{"formula": "amorphous In-Zn mixed oxide with a molar In-to-Zn ratio of 5:1", "case": "O atom (bonded to 3 In; 3.54 Å from the defect) at an O vacancy (charge +2; the missing O was bonded to 4 In; nearest metals In at 2.3 Å, In at 2.7 Å, In at 2.7 Å, In at 2.8 Å and In at 3.4 Å)", "xc": "HSE06 on r2SCAN geometries", "remark": "such values missed their lab check; a learned potential made the glass", "quadrupole coupling C_Q of ¹⁷O [MHz]": 4.38}
{"formula": "amorphous In-Ga-Zn oxide (In:Ga:Zn = 2:1:3)", "case": "O atom (bonded to 3 In and 1 Zn; 3.49 Å from the defect) at interstitial H (charge +1; as a hydroxyl; nearest metals Ga at 2.2 Å, Zn at 2.4 Å, Zn at 2.6 Å, Ga at 2.9 Å and In at 2.9 Å)", "xc": "r2SCAN", "remark": "such values missed their lab check; a learned potential made the glass", "quadrupole coupling C_Q of ¹⁷O [MHz]": 3.69, "field-gradient asymmetry η": 0.66}
{"formula": "amorphous oxide with a metal composition of In:Ga:Zn = 2:3:1", "case": "O atom (bonded to 4 In; 2.94 Å from the defect) at an O vacancy (charge 0; the missing O was bonded to 3 In; nearest metals In at 1.8 Å, In at 2.0 Å, In at 2.5 Å, Zn at 3.4 Å and Ga at 3.5 Å)", "xc": "r2SCAN", "remark": "such values missed their lab check; a learned potential made the glass", "quadrupole coupling C_Q of ¹⁷O [MHz]": 3.93, "field-gradient asymmetry η": 0.31}
{"formula": "amorphous In-Ga mixed oxide with a molar In-to-Ga ratio of 2:1", "case": "O atom (bonded to 2 In and 2 Ga; 2.88 Å from the defect) at an O vacancy holding one H (charge +1; as H on metal; the missing O was bonded to 2 In and 2 Ga; nearest metals In at 1.9 Å, Ga at 2.0 Å, In at 2.1 Å, Ga at 2.9 Å and Ga at 3.6 Å)", "xc": "HSE06 on r2SCAN geometries", "remark": "such values missed their lab check; a learned potential made the glass; includes a lasting rearrangement of the glass; the sign means little, as η is near 1", "quadrupole coupling C_Q of ¹⁷O [MHz]": 1.57}
{"formula": "amorphous In-Ga mixed oxide with a molar In-to-Ga ratio of 1:5", "case": "O atom (bonded to 1 In and 2 Ga at 1.98 to 2.08 Å), non-defective cell, melt-quench realization 7", "xc": "HSE06 on r2SCAN geometries", "remark": "such values missed their lab check; a learned potential made the glass", "quadrupole coupling C_Q of ¹⁷O [MHz]": -4.31}
{"formula": "amorphous oxide with a metal composition of In:Ga:Zn = 1:3:6", "case": "O atom (neighbours Ga at 1.85 Å (which has 4 O), Zn at 1.97 Å (3 O), Zn at 2.04 Å (5 O), Zn at 2.21 Å (4 O); 2.92 Å from the defect) at an O vacancy (charge 0; the missing O was bonded to 1 Ga and 3 Zn; nearest metals Ga at 1.6 Å, Zn at 1.6 Å, Zn at 2.1 Å, Zn at 2.4 Å and Ga at 3.4 Å)", "xc": "HSE06 on r2SCAN geometries", "remark": "such values missed their lab check; a learned potential made the glass", "quadrupole coupling C_Q of ¹⁷O [MHz]": -3.37, "field-gradient asymmetry η": 0.71}
{"formula": "amorphous In-Ga mixed oxide with a molar In-to-Ga ratio of 1:2", "case": "O atom (bonded to 1 In and 3 Ga at 1.86 to 2.32 Å), non-defective cell, melt-quench realization 6", "xc": "r2SCAN", "remark": "such values missed their lab check; a learned potential made the glass", "quadrupole coupling C_Q of ¹⁷O [MHz]": -4.46, "field-gradient asymmetry η": 0.66}
{"formula": "amorphous oxide with a metal composition of In:Ga:Zn = 2:1:2", "case": "O atom (bonded to 2 Ga and 2 Zn; 2.71 Å from the defect) at interstitial H (charge -1; as H on metal; nearest metals Zn at 1.7 Å, Ga at 2.0 Å, Zn at 2.0 Å, Ga at 3.1 Å and Zn at 3.2 Å)", "xc": "HSE06 on r2SCAN geometries", "remark": "such values missed their lab check; a learned potential made the glass; usually not the lowest form at this charge", "quadrupole coupling C_Q of ¹⁷O [MHz]": 2.60}
{"formula": "amorphous Ga-Zn mixed oxide with a molar Ga-to-Zn ratio of 1:1", "case": "O atom (bonded to 2 Ga and 2 Zn; to 2 Ga and 1 Zn without the defect; 3.09 Å from the defect) at interstitial H (charge -1; as a hydroxyl; nearest metals Ga at 2.5 Å, Ga at 2.6 Å, Zn at 2.6 Å, Zn at 2.9 Å and Zn at 3.4 Å)", "xc": "LAK on r2SCAN geometries", "remark": "such values missed their lab check; a learned potential made the glass; metals trap two of the electrons; includes a lasting rearrangement of the glass", "quadrupole coupling C_Q of ¹⁷O [MHz]": 1.54}
{"formula": "amorphous In-Ga-Zn oxide (In:Ga:Zn = 1:1:2)", "case": "O atom (bonded to 2 Ga and 1 Zn; 2.83 Å from the defect) at interstitial H (charge +1; as a hydroxyl; nearest metals Zn at 2.4 Å, Zn at 2.6 Å, Ga at 2.6 Å, In at 2.8 Å and Ga at 2.8 Å)", "xc": "HSE06 on r2SCAN geometries", "remark": "such values missed their lab check; a learned potential made the glass", "quadrupole coupling C_Q of ¹⁷O [MHz]": 5.77}
{"formula": "amorphous In-Zn mixed oxide with a molar In-to-Zn ratio of 1:2", "case": "O atom (bonded to 3 In at 2.04 to 2.10 Å), non-defective cell, melt-quench realization 5", "xc": "HSE06 on r2SCAN geometries", "remark": "such values missed their lab check; a learned potential made the glass; the sign means little, as η is near 1", "quadrupole coupling C_Q of ¹⁷O [MHz]": 4.50}
{"formula": "amorphous In-Zn mixed oxide with a molar In-to-Zn ratio of 2:1", "case": "O atom (bonded to 2 In and 2 Zn; 3.73 Å from the defect) at interstitial H (charge +1; as a hydroxyl; nearest metals Zn at 2.4 Å, In at 2.6 Å, In at 2.8 Å, In at 2.8 Å and In at 3.4 Å)", "xc": "r2SCAN", "remark": "such values missed their lab check; a learned potential made the glass; includes a lasting rearrangement of the glass", "quadrupole coupling C_Q of ¹⁷O [MHz]": 2.53, "field-gradient asymmetry η": 0.04}